compound; symmetry; case; functional; remark; result
Zr0.5La0.5Ge; Pnma; random alloy; DFT (r2SCAN); -; "mixing enthalpy 111.1 meV per atom; mixing enthalpy interaction parameter 0.889 eV per shared site; net spin magnetic moment per atom 0.00 Bohr magnetons per atom; mass density 6.80 g cm⁻³; (V − V_Vegard)/V_Vegard 1.2 %"
ZnxCr1−xTe (x = 0.867); F-43m; disordered solid solution; r²SCAN+rVV10; -; "mixing enthalpy 21.1 meV per atom; mixing enthalpy interaction parameter 0.365 eV per shared site; net spin magnetic moment per atom 0.27 Bohr magnetons per atom; mass density 5.60 g cm⁻³; (V − V_Vegard)/V_Vegard 0.0 %"
SrGd0.5Y1.5O4; Pnma; random alloy; DFT (r2SCAN); -; "mixing enthalpy 0.8 meV per atom; mixing enthalpy interaction parameter 0.015 eV per shared site; net spin magnetic moment per atom 0.00 Bohr magnetons per atom; mass density 5.85 g cm⁻³; (V − V_Vegard)/V_Vegard 0.0 %"
MnIr1−xGax (x = 0.25); P4/mmm; disordered solid solution; DFT (r2SCAN); -; "mixing enthalpy -46.1 meV per atom; mixing enthalpy interaction parameter -0.492 eV per shared site; net spin magnetic moment per atom 0.00 Bohr magnetons per atom; mass density 12.98 g cm⁻³; (V − V_Vegard)/V_Vegard 1.1 %"
In0.875Rh0.125N; P63mc; random alloy; DFT (r2SCAN); -; "mixing enthalpy 115.3 meV per atom; mixing enthalpy interaction parameter 2.109 eV per shared site; net spin magnetic moment per atom 0.05 Bohr magnetons per atom; mass density 6.92 g cm⁻³; (V − V_Vegard)/V_Vegard 1.2 %"
Ag1−xPtx (x = 0.508); Fm-3m; disordered solid solution; DFT (r2SCAN); -; "mixing enthalpy -4.0 meV per atom; mixing enthalpy interaction parameter -0.016 eV per shared site; mass density 15.7 g cm⁻³; (V − V_Vegard)/V_Vegard -1.0 %"
Cu2CdSiSeS3; Pmn2_1; disordered solid solution; DFT (r2SCAN); -; "mixing enthalpy 5.7 meV per atom; mixing enthalpy interaction parameter 0.061 eV per shared site; mass density 4.62 g cm⁻³; (V − V_Vegard)/V_Vegard 0.0 %"
(TaxV1−x)2O5 (x = 0.125); C2/c; disordered solid solution; DFT (r2SCAN); -; "mixing enthalpy 6.9 meV per atom; mixing enthalpy interaction parameter 0.220 eV per shared site; mass density 4.86 g cm⁻³; (V − V_Vegard)/V_Vegard 0.6 %"
La2Sb0.75Bi0.25; I4/mmm; random alloy; r²SCAN+rVV10; -; "mixing enthalpy -0.6 meV per atom; mixing enthalpy interaction parameter -0.010 eV per shared site; net spin magnetic moment per atom 0.23 Bohr magnetons per atom; mass density 7.09 g cm⁻³; (V − V_Vegard)/V_Vegard 0.2 %"
Nb0.25Zr0.75B2; P6/mmm; random alloy; DFT (r2SCAN); -; "mixing enthalpy 1.2 meV per atom; mixing enthalpy interaction parameter 0.019 eV per shared site; mass density 6.27 g cm⁻³; (V − V_Vegard)/V_Vegard -0.2 %"
Ni1−xPtx (x = 0.254); Fm-3m; disordered solid solution; DFT (r2SCAN); -; "mixing enthalpy -49.5 meV per atom; mixing enthalpy interaction parameter -0.261 eV per shared site; net spin magnetic moment per atom 0.67 Bohr magnetons per atom; mass density 12.96 g cm⁻³; (V − V_Vegard)/V_Vegard 2.9 %"
MoIr1−xRhx (x = 0.267); Pmma; disordered solid solution; DFT (r2SCAN); -; "mixing enthalpy -2.8 meV per atom; mixing enthalpy interaction parameter -0.029 eV per shared site; mass density 14.97 g cm⁻³; (V − V_Vegard)/V_Vegard 0.0 %"
SrCaCuO3; Immm; random alloy; DFT (r2SCAN); -; "mixing enthalpy 14.2 meV per atom; mixing enthalpy interaction parameter 0.170 eV per shared site; net spin magnetic moment per atom 0.00 Bohr magnetons per atom; mass density 4.92 g cm⁻³; (V − V_Vegard)/V_Vegard 0.2 %"
TexSe1−xO3 (x = 0.75); R-3c; disordered solid solution; DFT (r2SCAN); -; "mixing enthalpy 14.6 meV per atom; mixing enthalpy interaction parameter 0.312 eV per shared site; mass density 6.16 g cm⁻³; (V − V_Vegard)/V_Vegard 0.0 %"
Sn(Se1−xTex)2 (x = 0.2595); P-3m1; disordered solid solution; r²SCAN+rVV10; -; "mixing enthalpy 13.6 meV per atom; mixing enthalpy interaction parameter 0.106 eV per shared site; mass density 5.93 g cm⁻³; (V − V_Vegard)/V_Vegard 1.3 %"
ZnxPt1−xO (x = 0.75); P6_3mc; disordered solid solution; DFT (r2SCAN); The cell didn't keep the structure that is given, since its atoms moved up to 1.2 Å from their sites, so its values are those of a distorted form; "mixing enthalpy 54.4 meV per atom; mixing enthalpy interaction parameter 0.580 eV per shared site; mass density 7.74 g cm⁻³; (V − V_Vegard)/V_Vegard 1.4 %"
MnPt0.5Ir0.5; P4/mmm; random alloy; DFT (r2SCAN); -; "mixing enthalpy 33.4 meV per atom; mixing enthalpy interaction parameter 0.267 eV per shared site; net spin magnetic moment per atom 0.00 Bohr magnetons per atom; mass density 14.59 g cm⁻³; (V − V_Vegard)/V_Vegard 0.2 %"
DyCo0.5Ru0.5Si; Pnma; random alloy; DFT (r2SCAN); -; "mixing enthalpy 5.1 meV per atom; mixing enthalpy interaction parameter 0.061 eV per shared site; non-4f contribution to the net spin moment 0.00 Bohr magnetons per atom; mass density 8.77 g cm⁻³; (V − V_Vegard)/V_Vegard -0.1 %"
ZnSn(Sb1−xPx)2 (x = 0.75); I-42d; disordered solid solution; r²SCAN+rVV10; -; "mixing enthalpy 32.5 meV per atom; mixing enthalpy interaction parameter 0.347 eV per shared site; mass density 4.98 g cm⁻³; (V − V_Vegard)/V_Vegard -0.2 %"
MoxSn1−xS2 (x = 0.949); R3m; disordered solid solution; r²SCAN+rVV10; -; "mixing enthalpy 43.2 meV per atom; mixing enthalpy interaction parameter 2.661 eV per shared site; mass density 4.88 g cm⁻³; (V − V_Vegard)/V_Vegard 0.2 %"
PbxSn1−xS (x = 0.873); Fm-3m; disordered solid solution; r²SCAN+rVV10; -; "mixing enthalpy 1.9 meV per atom; mixing enthalpy interaction parameter 0.035 eV per shared site; mass density 7.28 g cm⁻³; (V − V_Vegard)/V_Vegard 0.2 %"
Cd0.257Mg0.743Se; F-43m; random alloy; r²SCAN+rVV10; -; "mixing enthalpy 1.2 meV per atom; mixing enthalpy interaction parameter 0.012 eV per shared site; mass density 3.93 g cm⁻³; (V − V_Vegard)/V_Vegard -0.1 %"
Bi12Ge0.333Sn0.667O20; I23; disordered solid solution; DFT (r2SCAN); -; "mixing enthalpy 0.2 meV per atom; mixing enthalpy interaction parameter 0.022 eV per shared site; mass density 9.08 g cm⁻³; (V − V_Vegard)/V_Vegard 0.0 %"
GaP1−xAsx (x = 0.364); F-43m; disordered solid solution; DFT (r2SCAN); -; "mixing enthalpy 5.7 meV per atom; mixing enthalpy interaction parameter 0.049 eV per shared site; mass density 4.59 g cm⁻³; (V − V_Vegard)/V_Vegard -0.1 %"